rhombohedral ordered Mg₀.₈Hg₀.₂S in R3m; r2SCAN meta-GGA; weight loss as sulfur in the first decomposition step: 7.0 %